## Ni2P2Ta (P-3m1, #164)
r²SCAN results
density of states within about 0.2 eV of the Fermi level: 0.512 states/eV per atom

## AuIn2Ni2 (P3m1, #156)
LDA results
density of states within about 0.2 eV of the Fermi level: 0.520 states/eV per atom